cubic strontium titanium oxide, +1.6% uniaxial strain along [110] / rigid-ion Morse (force field) / ΔE vs. the undeformed cell 2.364 meV atom⁻¹ / σ_uniaxial (tensile > 0) 3.885 GPa